Calculated properties

[PBEsol] AsGaInN in Pm: shortest distance from Ga to its first shell of neighbours = 1.980 Å, longest distance from Ga to its first shell of neighbours = 2.133 Å
[r2SCAN] Ca2O6SnZr in P4/mmm, on the lattice of Sr2ZrSnO6: calculated smallest direct gap = 3.720 eV
[GFN1-xTB (tight binding)] As5Ga7P2 in R3m: lowest optical phonon at the zone centre (negative if imaginary) = 30.94 cm⁻¹
[PBEsol] Al2FeLa3O9 in P4/mmm, -1% uniaxial strain along [001]: lattice constant a = 3.795 Å, lattice constant c = 11.30 Å, density = 6.841 g/cm³, mean distance to the nearest neighbour = 2.041 Å, shortest distance from Fe to its first shell of neighbours = 1.898 Å, longest distance from Fe to its first shell of neighbours = 1.919 Å
[Stillinger-Weber (force field)] Cd3STe2 in I-4m2, +1% biaxial strain in the (100) plane: volume = 31.1 Å³ per atom
[PBE0@PBE] MoO6W in Pm, -1.5% biaxial strain in the (001) plane: calculated smallest direct gap = 4.395 eV
[GLLB-SC] PbS4Si in I-4: hole mass (harmonic mean over directions) = 0.726 m_e
[r²SCAN+D4] GaP in R-3m, +2% biaxial strain in the (11-20) plane: static dielectric constant = 12.5 [observed: unstrained GaP (cubic, F-43m): static permittivity 11.1]